First-principles data

1. diamond (C), substitutional aluminum adjacent to substitutional nitrogen, charge -1, spin 1/2, about Cs symmetry, nucleus: N with 2 C at 1.41 Å and 1 Al at 1.71 Å, part of the defect, 1.99 Å from the atom with the most spin: DD-PBE0 on HSE06 geometries a_iso(¹⁴N) 111 MHz, ¹⁴N anisotropic hyperfine constant b (A∥ = a + 2b) 11.3 MHz, CQ(¹⁴N) 4.51 MHz, Voronoi atomic spin population ρ 0.208 electrons